LDA predicts that NiSn in Pnma (-2.25% axial strain in the [001] direction) has a density of states within about 0.2 eV of the Fermi level of 0.277 states/eV per atom, an energy relative to the unstrained cell of 0.447 meV/atom and a uniaxial stress, positive in tension of -0.475 GPa.
rSCAN gives PdPtNi₂ in P4mm (cell parameters taken from CoPtNi₂) a density of states within about 0.2 eV of the Fermi level of 0.903 states/eV per atom, a mean Fermi velocity of 3.666 10⁵ m/s, a spin polarisation near the Fermi level of -56.38 % and a largest spin moment on one atom of 0.812 μB.
optB86b-vdW predicts that Sr₂SbNbO₆ in Pmm2 has a density of states within about 0.2 eV of the Fermi level of 0.289 states/eV per atom.
PBEsol predicts that NbSiAs in P4/nmm has a density of states within about 0.2 eV of the Fermi level of 0.196 states/eV per atom.
PBE gives Ni6GeSi in P4/mmm (+2% biaxial strain in the (001) plane, other dimensions held) (remark: doubtful: the average over energy may be far from the value at the Fermi level itself, and can even change the other way) a density of states within about 0.2 eV of the Fermi level of 0.490 states/eV per atom.
WC gives Pb₂CGe in P-4m2 a density of states within about 0.2 eV of the Fermi level of 0.235 states/eV per atom.
PBE gives TiW₂ in Fmmm a density of states within about 0.2 eV of the Fermi level of 1.006 states/eV per atom and a mean Fermi velocity of 4.441 10⁵ m/s.
PBE+D3(BJ) gives InVTe3 in P3m1 (+2% biaxial strain in the (0001) plane, other dimensions held) a density of states within about 0.2 eV of the Fermi level of 0.645 states/eV per atom, a spin polarisation near the Fermi level of 94.43 %, a largest spin moment on one atom of 1.983 μB, an energy relative to the unstrained cell of 5.715 meV/atom and a mean in-plane stress, positive in tension of 1.616 GPa.
LDA predicts that SnBi in Fm-3m has a density of states within about 0.2 eV of the Fermi level of 0.549 states/eV per atom, a shear modulus (Hill average) of 24.02 GPa, a Young's modulus (Hill average) of 63.25 GPa, an elastic constant C11 of 137.6 GPa, an elastic constant C12 of 17.49 GPa and an elastic constant C44 of 11.56 GPa.
LAK gives Na2AgSn in P63/mmc (+2.25% uniaxial strain along [0001]) a density of states within about 0.2 eV of the Fermi level of 0.511 states/eV per atom.
PBE+D3(BJ) gives ScB₃N₄ in Imm2 (cell parameters taken from AlB₃N₄) a density of states within about 0.2 eV of the Fermi level of 0.132 states/eV per atom.
LDA gives NbMn in R-3m (strained +1.5% in shear between [1-100] and [0001]) a density of states within about 0.2 eV of the Fermi level of 0.951 states/eV per atom, a mean Fermi velocity of 4.712 10⁵ m/s, an energy relative to the unstrained cell of 0.141 meV/atom and a shear stress of 0.244 GPa.
LDA gives MoReSe4 in P-6m2 a density of states within about 0.2 eV of the Fermi level of 0.621 states/eV per atom, a spin polarisation near the Fermi level of 2.95 % and a largest spin moment on one atom of 0.127 μB.
PBE gives BaCaRu2O6 in I-42m a density of states within about 0.2 eV of the Fermi level of 0.434 states/eV per atom, a spin polarisation near the Fermi level of -45.67 % and a largest spin moment on one atom of 1.325 μB.
revTPSS gives CoPd in R-3m (+0.75% axial strain in the [0001] direction) a density of states within about 0.2 eV of the Fermi level of 1.127 states/eV per atom, a mean Fermi velocity of 3.537 10⁵ m/s, a spin polarisation near the Fermi level of -73.70 % and a largest spin moment on one atom of 1.961 μB. When unstrained CoPd (phase not stated) is measured, the ordered moment is 2 μB (for Co, neutron diffraction).
LDA predicts that TiF in Fm-3m (at 10 gigapascals) has a density of states within about 0.2 eV of the Fermi level of 1.004 states/eV per atom and a mean Fermi velocity of 4.384 10⁵ m/s.
PBEsol gives a 2D form of TaSnS₃Se (under an in-plane biaxial strain of -1%) a density of states within about 0.2 eV of the Fermi level of 0.405 states/eV per atom, an energy relative to the unstrained cell of 1.837 meV/atom and a mean in-plane stress, positive in tension of -0.786 N/m.
LDA predicts that SiGe in P6₃/mmc has a density of states within about 0.2 eV of the Fermi level of 0.364 states/eV per atom, a shear modulus (Hill average) of 30.48 GPa, a Young's modulus (Hill average) of 81.74 GPa, an energy relative to the P3m1 structure of 271.4 meV/atom, a Poisson's ratio (Hill average) of 0.341 and a longitudinal speed of sound in a polycrystal of 5.121 km/s.
LDA predicts that PdPt₂NiSi₂ in R-3m has a density of states within about 0.2 eV of the Fermi level of 0.483 states/eV per atom.
PBE predicts that LaPt in Cmcm has a density of states within about 0.2 eV of the Fermi level of 0.752 states/eV per atom and a mean Fermi velocity of 5.341 10⁵ m/s.
r2SCAN+rVV10 predicts that SnMoTe₄ in P3m1 has a density of states within about 0.2 eV of the Fermi level of 0.558 states/eV per atom.
r2SCAN gives TiVGe₄ in F222 ((001) in-plane biaxial strain of -2.4%, no out-of-plane cell relaxation) a density of states within about 0.2 eV of the Fermi level of 0.347 states/eV per atom.
PBE gives AgO in P4₂/mmc a density of states within about 0.2 eV of the Fermi level of 0.451 states/eV per atom and a mean Fermi velocity of 3.528 10⁵ m/s.
PBE predicts that Ni₃AuAg₂ in P-3m1 (cell parameters taken from Ni₃AuIn₂) (remark: doubtful) has a density of states within about 0.2 eV of the Fermi level of 1.298 states/eV per atom and a spin polarisation near the Fermi level of -59.50 %.